First-principles data

compound & system & theory & remark & shortest bond length between an Xe atom of the adsorbate and an Cu atom of the surface [Å] & shortest bond length between an F atom of the adsorbate and an Cu atom of the surface [Å] \\
\hline
XeF$_{2}$ on clean Cu$_{2}$O(111) & coverage 0.81 per nm², reacted: split into Xe (on Cu) and 2 × F (on Cu), 2 Xe-F bonds opened & r2SCAN+rVV10 & the gap nearly closes, so it's sensitive to the cell and method; distant slab atoms move, so it may depend on the cell's size; the surface is metastable, as it has a lower form & 2.78 & 1.80 \\